spinel CoCr2O4 (Fd-3m), neutral Cr-on-Co antisite, 28-atom cell by PBEsol -> average outward displacement of the defect's nearest neighbors -0.009 Å, largest atomic shift in the host crystal 0.031 Å
calcite (calcium carbonate), neutral C vacancy (V$_{C}$), 40-atom simulation cell by r2SCAN -> average outward displacement of the defect's nearest neighbors -0.466 Å, largest atomic shift in the host crystal 1.142 Å
Ca$_3$ZnCu$_2$O$_6$ (P2/m), neutral Zn antisite on the Cu site (Zn$_{Cu}$), 24-atom simulation cell by PBE -> average outward displacement of the defect's nearest neighbors 0.029 Å, largest atomic shift in the host crystal 0.038 Å
ordered InP$_{0.5}$As$_{0.5}$ (R3m), neutral P vacancy (V$_{P}$), 28-atom simulation cell by PBE -> average outward displacement of the defect's nearest neighbors -0.188 Å, largest atomic shift in the host crystal 0.701 Å
Sb$_2$SeTe$_2$ (R3m), neutral Te vacancy (V$_{Te}$) (3-fold site), 35-atom simulation cell by PBE+D3(BJ) -> average outward displacement of the defect's nearest neighbors -0.135 Å, largest atomic shift in the host crystal 0.175 Å
ordered WSi$_{1.5}$Ge$_{0.5}$ (Amm2), neutral Si antisite on the W site (Si$_{W}$) (next to 2 Ge and 8 Si), 36-atom simulation cell by r2SCAN -> average outward displacement of the defect's nearest neighbors 0.032 Å, largest atomic shift in the host crystal 0.064 Å
BaAg$_2$As$_2$ (I4/mmm), neutral Ba vacancy (V$_{Ba}$), 25-atom simulation cell by PBE -> average outward displacement of the defect's nearest neighbors -0.053 Å, largest atomic shift in the host crystal 0.142 Å
HfTiC2 (R-3m), neutral C vacancy, 28-atom cell by PBE -> average outward displacement of the defect's nearest neighbors 0.095 Å, largest atomic shift in the host crystal 0.136 Å
AgCuIn$_4$ (I422), neutral Ag vacancy (V$_{Ag}$), 24-atom simulation cell by r2SCAN -> average outward displacement of the defect's nearest neighbors -0.112 Å, largest atomic shift in the host crystal 0.146 Å
potassium metastannate (Pnma), neutral O vacancy (V$_{O}$) (next to 1 Sn), 24-atom simulation cell by PBEsol -> average outward displacement of the defect's nearest neighbors -0.214 Å, largest atomic shift in the host crystal 0.229 Å
Ge4Si (C2/m), neutral Ge vacancy (site 2 of 4), 30-atom cell by PBE -> average outward displacement of the defect's nearest neighbors -0.397 Å, largest atomic shift in the host crystal 0.478 Å
ordered InSb$_{0.75}$As$_{0.25}$ (P$\bar{4}$3m), neutral As vacancy (V$_{As}$), 32-atom simulation cell by PBE -> average outward displacement of the defect's nearest neighbors -0.114 Å, largest atomic shift in the host crystal 0.721 Å
ordered Sc$_{0.5}$In$_{0.5}$N (R$\bar{3}$m), neutral N vacancy (V$_{N}$), -2% biaxial strain in the (0001) plane (cubic {111}), 28-atom supercell by PBEsol -> average outward displacement of the defect's nearest neighbors 0.017 Å, largest atomic shift in the host crystal 0.106 Å
Sr2CuO2Br2 (I4/mmm), neutral Cu vacancy, 35-atom cell by PBE+D3(BJ) -> average outward displacement of the defect's nearest neighbors 0.191 Å, largest atomic shift in the host crystal 0.192 Å
Li$_3$Mg$_3$Ag$_2$ (Amm2), neutral Mg vacancy (V$_{Mg}$) (site 2 of 2), 32-atom simulation cell by PBEsol -> average outward displacement of the defect's nearest neighbors -0.095 Å, largest atomic shift in the host crystal 0.507 Å
tin(IV) nitride (P31c), neutral Sn vacancy (V$_{Sn}$) (site 1 of 2), 28-atom simulation cell by PBEsol -> average outward displacement of the defect's nearest neighbors -0.007 Å, largest atomic shift in the host crystal 0.535 Å
chalcopyrite copper indium selenide (I$\bar{4}$2d), neutral Se vacancy (V$_{Se}$), 32-atom simulation cell by PBE -> average outward displacement of the defect's nearest neighbors 0.083 Å, largest atomic shift in the host crystal 0.642 Å
ZrTi$_2$N$_3$ (I4/mmm), neutral N vacancy (V$_{N}$) (next to 5 Ti and 1 Zr), 30-atom simulation cell by r2SCAN -> average outward displacement of the defect's nearest neighbors 0.096 Å, largest atomic shift in the host crystal 0.114 Å
Mg$_2$ZnO$_3$ (P$\bar{3}$m1), neutral O vacancy (V$_{O}$) (next to 6 Mg), 24-atom simulation cell by PBEsol -> average outward displacement of the defect's nearest neighbors 0.015 Å, largest atomic shift in the host crystal 0.015 Å
Mg$_8$S$_4$Se$_3$Te (P3m1), neutral S vacancy (V$_{S}$) (site 3 of 4), 48-atom simulation cell by r2SCAN -> average outward displacement of the defect's nearest neighbors -0.172 Å, largest atomic shift in the host crystal 0.331 Å
LiSiNO (Pca2$_1$), neutral N vacancy (V$_{N}$), 32-atom simulation cell by PBE -> average outward displacement of the defect's nearest neighbors -0.087 Å, largest atomic shift in the host crystal 0.385 Å
B2 MnZn, neutral Zn vacancy (V$_{Zn}$), 32-atom simulation cell by PBE -> average outward displacement of the defect's nearest neighbors -0.123 Å, largest atomic shift in the host crystal 0.123 Å
GeSi2C2Sn (P3m1), neutral Ge-on-Si antisite (next to 4 C), 24-atom cell by PBE -> average outward displacement of the defect's nearest neighbors 0.098 Å, largest atomic shift in the host crystal 0.109 Å
wolframite nickel(II) tungstate, neutral Ni vacancy (V$_{Ni}$), 24-atom simulation cell by r2SCAN (remark: not the ground state) -> average outward displacement of the defect's nearest neighbors 0.117 Å, largest atomic shift in the host crystal 0.138 Å
ordered In$_{0.5}$Ga$_{0.5}$N (R3m), neutral Ga vacancy (V$_{Ga}$), 28-atom simulation cell by PBEsol -> average outward displacement of the defect's nearest neighbors 0.331 Å, largest atomic shift in the host crystal 0.392 Å
zincblende Si$_{0.5}$Ge$_{0.5}$ (F$\bar{4}$3m), neutral Si vacancy (V$_{Si}$), 54-atom simulation cell by r2SCAN -> average outward displacement of the defect's nearest neighbors -0.124 Å, largest atomic shift in the host crystal 0.124 Å
phosphorus(V) oxide (Fdd2), neutral O vacancy (V$_{O}$) (site 2 of 3), 42-atom simulation cell by PBEsol -> average outward displacement of the defect's nearest neighbors -0.217 Å, largest atomic shift in the host crystal 0.292 Å
MoAl$_{12}$ (Im$\bar{3}$), neutral Mo antisite on the Al site (Mo$_{Al}$), 26-atom simulation cell by PBEsol -> average outward displacement of the defect's nearest neighbors -0.036 Å, largest atomic shift in the host crystal 0.115 Å
La$_4$BiSb$_3$ (Pm$\bar{3}$m), neutral La vacancy (V$_{La}$) (next to 6 Sb), 32-atom simulation cell by r2SCAN -> average outward displacement of the defect's nearest neighbors 0.054 Å, largest atomic shift in the host crystal 0.054 Å
spinel zinc gallium oxide (Fd$\bar{3}$m), neutral O vacancy (V$_{O}$), 28-atom simulation cell by PBEsol -> average outward displacement of the defect's nearest neighbors -0.097 Å, largest atomic shift in the host crystal 0.328 Å
WS3 (Imma), neutral S vacancy (3-fold site), 32-atom cell by PBEsol -> average outward displacement of the defect's nearest neighbors 0.075 Å, largest atomic shift in the host crystal 0.207 Å
Li$_3$Al$_2$GaO$_6$ (C2/m), neutral O vacancy (V$_{O}$) (site 2 of 2), 48-atom simulation cell by r2SCAN -> average outward displacement of the defect's nearest neighbors 0.014 Å, largest atomic shift in the host crystal 0.396 Å